Computed values

Sr5SnTe6 [C2/m] by r2SCAN+rVV10 → average on-site IFC (Sr) 64 N/m, average on-site IFC (Sn) 37 N/m, average on-site IFC (Te) 64 N/m
Ag2Ga2Te3Se [C2] by r2SCAN+rVV10 → average on-site IFC (Ag) 52 N/m, average on-site IFC (Ga) 130 N/m, average on-site IFC (Te) 122 N/m, average on-site IFC (Se) 123 N/m
Zr(SeO3)2 [P21/c] by r2SCAN → average on-site IFC (Zr) 346 N/m, average on-site IFC (Se) 557 N/m, average on-site IFC (O) 235 N/m
rhombohedral GdCr3(BO3)4 by r2SCAN+U → average on-site IFC (Gd) 193 N/m, average on-site IFC (Cr) 384 N/m, average on-site IFC (B) 613 N/m, average on-site IFC (O) 356 N/m
LiYSeS [R3m] by r2SCAN → average on-site IFC (Li) 15 N/m, average on-site IFC (Y) 137 N/m, average on-site IFC (Se) 97 N/m, average on-site IFC (S) 95 N/m
Ba2AgP [R-3m] by r2SCAN+rVV10 → average on-site IFC (Ba) 59 N/m, average on-site IFC (Ag) 18 N/m, average on-site IFC (P) 64 N/m
InSbS4 [P2/m] by r2SCAN+rVV10 → average on-site IFC (In) 136 N/m, average on-site IFC (Sb) 214 N/m, average on-site IFC (S) 120 N/m
WMo3Te2Se2S4 [P3m1] by r2SCAN+rVV10 → average on-site IFC (W) 376 N/m, average on-site IFC (Mo) 335 N/m, average on-site IFC (Te) 186 N/m, average on-site IFC (Se) 193 N/m, average on-site IFC (S) 196 N/m
C6H12Li2O12S2 [P-1] by r2SCAN+rVV10 → average on-site IFC (Li) 55 N/m, average on-site IFC (H) 260 N/m, average on-site IFC (C) 764 N/m, average on-site IFC (O) 461 N/m, average on-site IFC (S) 1172 N/m
CeB4O6(OH)2Cl [Cc] by r2SCAN+U → average on-site IFC (Ce) 168 N/m, average on-site IFC (H) 276 N/m, average on-site IFC (B) 602 N/m, average on-site IFC (O) 456 N/m, average on-site IFC (Cl) 67 N/m
ordered Rb1.5K0.5S [P-4m2] by r2SCAN+rVV10 → average on-site IFC (Rb) 33 N/m, average on-site IFC (K) 26 N/m, average on-site IFC (S) 48 N/m
Ag2AlBS4 [I-4] by r2SCAN → average on-site IFC (Ag) 48 N/m, average on-site IFC (Al) 200 N/m, average on-site IFC (B) 209 N/m, average on-site IFC (S) 179 N/m